Computed values

Compound & Space group & System & Functional & Remark & Result \\
\hline
AlB2-type NbB$_2$ & P6/mmm & Ni atom occupying a Nb lattice site, 1 out of 8 & PBEsol & - & DOS within ~0.4 eV of E$_F$ 0.284 states/eV per atom \\
BiPdCa & F$\bar{4}$3m & (110) surface plane, film thickness 11.8 Å & HSE06 & - & DOS within ~0.2 eV of E$_F$ 0.396 states/eV per atom \\
GaInPAs & Pmm2 & (010) surface plane, film thickness 14.2 Å & HSE06 & - & calculated smallest direct gap 1.401 eV \\
Mn3Sn & P63/mmc & Y substituting for Sn, 1 in 6 & PBEsol & - & DOS within ~0.4 eV of E$_F$ 1.174 states/eV per atom; spin polarization around the Fermi energy 30.81 %; total spin moment per cell 30.01 μ_B; largest atomic spin magnetic moment 1.885 μ_B \\
orthorhombic NaLi$_{2}$AsO$_{4}$(110) surface & Pmn2$_{1}$ & d$_{slab}$ = 8.4 Å & r2SCAN+rVV10 & - & CBM depth below vacuum 1.01 eV \\
Sn3GeSi2 & Cm & (010) surface, 8.5 Å film, hydrogen-capped & HSE06 & - & calculated smallest direct gap 1.578 eV \\
Sb$_2$OS$_2$ & Cmc2$_1$ & - & WC & doubtful: it relaxed to a cell whose proportions differ from the given one's by over 8% & bulk modulus 53 GPa \\
ZrS & P4/nmm & - & mBEEF & - & DOS within ~0.4 eV of E$_F$ 0.570 states/eV per atom \\